HSE06 predicts that the (10-10) surface of LaAgAl4Ge2 [R-3m] (4.9 Å film) has a density of states within about 0.2 eV of the Fermi energy of 0.485 states/eV per atom.
r2SCAN gives the (100) facet of Ga1 Se1 Zr1 [P4/nmm] (9.1 Å thin film) a density of states within about 0.2 eV of the Fermi energy of 0.585 states/eV per atom.
HSE06 predicts that the (110) facet of Mo2 Nb1 Pt1 [Ama2] (8.2 Å thin film) has a density of states within about 0.2 eV of the Fermi energy of 0.655 states/eV per atom.
r²SCAN-L predicts that the (001) facet of Au1 Ti2 [I4/mmm] (5.6 Å thin film) has a density of states within about 0.2 eV of the Fermi energy of 2.545 states/eV per atom.
WC predicts that the (010) surface of Au2Ag6Sb [Immm] (8.7 Å film) has a density of states within about 0.2 eV of the Fermi energy of 0.282 states/eV per atom.
WC predicts that a (100)-oriented slab of Ga2 Rh2 Y1 (around 8 Å in thickness, indices relative to the ordered structure's axes) has a density of states within about 0.2 eV of the Fermi energy of 0.493 states/eV per atom.
SOGGA predicts that a (10-10)-oriented slab of Ba5 Ca1 (~13 Å slab cut parallel to the {11-20} planes of the hexagonal parent structure) (remark: doubtful: the cells may differ in a second way, such as a distortion that only some of them made, so their differences needn't come from the stated change) has a density of states within about 0.2 eV of the Fermi energy of 1.579 states/eV per atom.
SOGGA gives η-AuSn4 [Ccce] a density of states within about 0.2 eV of the Fermi energy of 0.439 states/eV per atom.